DFT results

r²SCAN-D4//ωB97X-D3(BJ) predicts that the gas-phase ion-pair formation e⁻ + Mo(MeCp) → Mo⁺ + MeCp⁻ + e⁻ (remark: not checked against measurements) has a thermochemical threshold energy at 0 K of 7.95 eV. r²SCAN + dilute-defect thermodynamics with r²SCAN vibrations gives lutetium antisite on the silicon site paired with silicon interstitial in LuSi [#63] (lowest-energy structure identified) (remark: not checked against measurements) a log10 of the equilibrium concentration per lattice site at 400 °C (stoichiometric crystal) of -47.6, a log10 of the equilibrium concentration per lattice site at 400 °C (0.2 at.% excess Lu) of -34.9 and a log10 of the equilibrium concentration per lattice site at 400 °C (0.2 at.% excess Si) of -56.2.